AlN, O–Ge complex (O_N–Ge_Al), charge -2, Cs symmetry, atom: the defect's O, with 3 Al as neighbours
functional: PBEsol at r2SCAN's lattice
highest single-atom vibrational wavenumber in a 72-site cell with one k-point and all other atoms frozen: 612 cm^-1

N dopant at the O site of amorphous Ga-Zn-O with cation ratio Ga:Zn = 1:5, on O site, pre-defect bond distances to Ga/Zn/Zn = 1.81/1.86/1.92 Å
functional: HSE06 (relaxed in HSE06)
remark: a learned potential made the glass; not checked against measurements, and a related check on crystals missed; one site in one model; includes a lasting rearrangement of the glass
(+1/0) CTL below the CBM: 0.43 eV
(+1/-1) CTL above the VBM: 2.04 eV
(+1/0) CTL above the VBM: 2.13 eV